With HSE06 hybrid DFT, we obtain for CaNi2P2 (space group I4/mmm) (remark: not checked against measurements) a total Fermi surface area, summed over both spins of 24.5 Å⁻², a Fermi velocity averaged over the Fermi surface of 7.27 ×10⁵ m/s and a density of states at the Fermi level of 0.299 states/(eV atom).
With HSE06 hybrid DFT, we obtain for VRh3 (space group Pm-3m) (remark: not checked against measurements; this method has a lower state, which isn't used) a total Fermi surface area, summed over both spins of 30.1 Å⁻², a Fermi velocity averaged over the Fermi surface of 7.20 ×10⁵ m/s and a density of states at the Fermi level of 0.389 states/(eV atom).
With DFT (PBEsol), we obtain for Li2PtGa (space group F-43m, #216) (remark: not checked against measurements) a total Fermi surface area, summed over both spins of 35.9 Å⁻², a Fermi velocity averaged over the Fermi surface of 9.62 ×10⁵ m/s and a density of states at the Fermi level of 0.343 states/(eV atom).
Calculations on alpha-ThSi2-type LaSi2 with LAK (remark: not checked against measurements) yield a total Fermi surface area, summed over both spins of 20.8 Å⁻², a Fermi velocity averaged over the Fermi surface of 7.69 ×10⁵ m/s and a density of states at the Fermi level of 0.417 states/(eV atom).
Calculations on Pd2Be (space group I4/mmm, #139) with r2SCAN meta-GGA (remark: not checked against measurements) yield a total Fermi surface area, summed over both spins of 33.6 Å⁻², a Fermi velocity averaged over the Fermi surface of 9.49 ×10⁵ m/s and a density of states at the Fermi level of 0.294 states/(eV atom).
With r2SCAN meta-GGA, we obtain for CuAu3 (space group Pm-3m, #221) (remark: not checked against measurements) a total Fermi surface area, summed over both spins of 29.8 Å⁻², a Fermi velocity averaged over the Fermi surface of 11.7 ×10⁵ m/s and a density of states at the Fermi level of 0.282 states/(eV atom).
Calculations on HfRh3 (space group Pm-3m) with LAK (remark: not checked against measurements) yield a total Fermi surface area, summed over both spins of 40.7 Å⁻², a Fermi velocity averaged over the Fermi surface of 5.87 ×10⁵ m/s and a density of states at the Fermi level of 0.755 states/(eV atom).
Calculations on Ca2MgPt2 (space group Immm) with RPBE (remark: not checked against measurements) yield a total Fermi surface area, summed over both spins of 20.0 Å⁻², a Fermi velocity averaged over the Fermi surface of 7.25 ×10⁵ m/s and a density of states at the Fermi level of 0.438 states/(eV atom).
Calculations on hcp Ca with DFT (PBEsol) (remark: not checked against measurements) yield a total Fermi surface area, summed over both spins of 14.4 Å⁻², a Fermi velocity averaged over the Fermi surface of 4.53 ×10⁵ m/s and a density of states at the Fermi level of 0.911 states/(eV atom).
With r2SCAN + spin-orbit coupling, we obtain for Au3Cd (space group Pm-3m, #221) (remark: not checked against measurements) a total Fermi surface area, summed over both spins of 33.8 Å⁻², a Fermi velocity averaged over the Fermi surface of 12.8 ×10⁵ m/s and a density of states at the Fermi level of 0.300 states/(eV atom).
Calculations on LiB (space group P63/mmc) with HSE06 hybrid DFT (remark: not checked against measurements; the lattice has imaginary phonons at 295 K in one or more functionals) yield a total Fermi surface area, summed over both spins of 16.8 Å⁻², a Fermi velocity averaged over the Fermi surface of 9.47 ×10⁵ m/s and a density of states at the Fermi level of 0.160 states/(eV atom).
Calculations on fcc Rh with TASK (remark: not checked against measurements) yield a total Fermi surface area, summed over both spins of 96.3 Å⁻², a Fermi velocity averaged over the Fermi surface of 7.27 ×10⁵ m/s and a density of states at the Fermi level of 1.20 states/(eV atom).